Simulation summary

| compound | case | functional | remark | smallest-magnitude principal value of the ¹⁷O hyperfine tensor [MHz] | ¹⁷O A-tensor eigenvalue of intermediate magnitude [MHz] | principal component of A(¹⁷O) with the largest absolute value [MHz] | core spin-polarisation contribution to A_iso(¹⁷O) [MHz] |
|---|---|---|---|---|---|---|---|
| θ-Al2O3 | interstitial H atom next to a Si-on-Al substitution, charge +1, spin 1/2, on the Al site with 4 O at a mean 1.77 Å, about C1 symmetry, nucleus: O with 1 Si at 1.66 Å and 2 Al at 1.91 to 1.96 Å, 2.16 Å from the atom with the most spin | HSE06 | this charge is never the stable one | -43.6 | -43.8 | -73.8 | 7.16 |